Computed values

r²SCAN predicts that a (110)-oriented monoclinic Y2Ge2O7 surface (No. 12) has an ionization potential of 6.80 eV.